Calculated properties

Within PBEsol+D3, a 2D sheet of barium pyroselenite [C2/c, no. 15] (2-layer) is found to have an ionization energy of 6.2 eV.